DFT results

According to r2SCAN meta-GGA, NaPdZn (space group Cmcm, orthorhombic) has a volume per atom of 17 Å³/atom. According to HSE06 hybrid DFT, monoclinic sodium hexafluoroaluminate has a theoretical smallest direct band-gap energy Eg,dir of 9.43 eV. According to r2SCAN+U, Fe2Fr3NiO6 (space group P-3, trigonal) has a theoretical density of 6.74 g cm⁻³ and an E_compound − E_competing phases of 26 meV/atom. At the r2SCAN meta-GGA level, O5Rh2Zn (space group Pmn2_1, orthorhombic) (remark: the magnetic order is undecided) shows a net spin moment of 0.0 Bohr magnetons per atom.